According to OFR2, KCsSiH6 (space group F-43m, no. 216) has a calculated largest spacing between adjacent energy levels near the Fermi level of 2.377 eV and a calculated E_LUMO − E_HOMO of 2.377 eV.